First-principles data

Crystal  Symmetry  Method  Incompressibility [GPa]
Sc8ZrN6  R-3  r²SCAN  133
ZrGe₂  Cmcm  GGA-PBEsol  121
C14 SrMg₂  P6₃/mmc  r²SCAN  27
LaTi₂Rh₂  I4/mmm  r²SCAN  117
PbIn₂S₄  Pnma  r2SCAN+rVV10  70
ScZrP2  R-3m  r²SCAN  121
Mg₂Ag₆Ga  P4₂/mnm  LDA  109
Ba₅Bi₃O  Pnma  r²SCAN  27
Hf₂N₂S  P-3m1  r2SCAN+rVV10  182
Ba6Ir  Pnma  r²SCAN  9
Dy₂TlN  P6₃/mmc  r²SCAN  93
Zr5Ti7O24  Pc  r2SCAN+rVV10  193
CeNiPb  Pnma  r²SCAN  70
Sc₂Ni₃Ir  R-3m  r²SCAN  177
TlTbTe₂  R-3m  r2SCAN+rVV10  36
SbSe  P-3m1  r2SCAN+D4  32